Calculated properties

Formula  Space group  System  Theory  Remark  Surface energy [J/m²]
Li$_{4}$NH (110)  #88  8.5 Å film  RPBE  -  0.83
NiFe (11$\bar{2}$0)  #187  4.9 Å film  r2SCAN  doubtful: it includes the strain energy of another functional's geometry  2.23
AgHF$_{2}$ (11$\bar{2}$0)  #166  7.4 Å film  PBEsol  -  0.19
CoCuAl$_{2}$ (100)  #31  8.3 Å film  PET-OMat-S (machine-learned potential)  -  1.36
MoGeSi (110)  #107  11.6 Å film  LDA  doubtful: it includes the strain energy of another functional's geometry  2.26
FePtNi$_{2}$ (110)  #47  8.3 Å film  EAM (force field)  -  2.19
MoW$_{5}$ (010)  #65  20.2 Å film  PBE  -  3.24
W$_{2}$Re (001)  #69  6.6 Å film  LDA  -  3.75
PtRu$_{2}$GaAl$_{2}$ (100)  #65  4.2 Å film  PBEsol  doubtful: it includes the strain energy of another functional's geometry  2.33
Pt2GeSi  P21/m  (010) surface, 3.7 Å film  rSCAN  doubtful: it includes the strain energy of another functional's geometry  0.99
NbWMo (11$\bar{2}$0)  #156  11.2 Å film  SevenNet-l3i5 (machine-learned potential)  -  2.54
MgZn$_{4}$S$_{5}$ (100)  #82  12.8 Å film  PBEsol+D3  doubtful: it includes the strain energy of another functional's geometry  1.32
orthorhombic MnCoSi  Pnma  (010) surface, 7.2 Å film  LDA  doubtful: it includes the strain energy of another functional's geometry  3.13
L12 TiPt$_{3}$ (111)  #221  6.8 Å film  PBEsol  -  2.12
NbSiC$_{2}$ (10$\bar{1}$0)  #186  11.0 Å film  PBEsol  doubtful: it includes the strain energy of another functional's geometry  1.78
CdZnS$_{2}$ (11$\bar{2}$0)  #156  7.9 Å film  PBEsol  -  0.36